Within DFT-HSE06, ilmenite-type zinc metagermanate is found to have a theoretical E<sub>g</sub> of 4.44 eV.
Within r²SCANh, AcSBr (#129) is found to have a theoretical E<sub>g</sub> of 4.20 eV.